Calculated properties

Crystal & Space group & Method & Result & observed \\
\hline
potassium thallium gallium telluride KTlGa$_{2}$Te$_{3}$ & P2/m & r²SCAN+rVV10 & ρ 5.42 g/cm^3; energy relative to competing phases 11 meV per atom; crystal binding energy relative to isolated atoms 3.01 eV per atom & - \\
SiS2 & I41/acd & r²SCAN+rVV10 & ρ 2.25 g/cm^3; energy relative to competing phases -456 meV per atom; crystal binding energy relative to isolated atoms 4.41 eV per atom & SiS2 (Ibam): cohesive energy = 4.21 eV per atom (heats of formation); SiS2 (orthorhombic, Ibam): density = 2.02 g/cm³ \\
Sr2BiO & P4/nmm & r²SCAN & ρ 5.82 g/cm^3; energy relative to competing phases 149 meV per atom; crystal binding energy relative to isolated atoms 4.03 eV per atom; N(E$_{F}$) 0.54 per eV per atom & - \\
In2MoS2 & P-6m2 & vdW-DF-cx & ρ 6.05 g/cm^3; energy relative to competing phases 63 meV per atom; N(E$_{F}$) 0.31 per eV per atom & - \\